Computed values

| Crystal | Symmetry | Method | Average volume per atom [A^3/atom] |
|---|---|---|---|
| Cu3 F12 Li4 Rb1 | Im-3 | r2SCAN meta-GGA | 10.7 |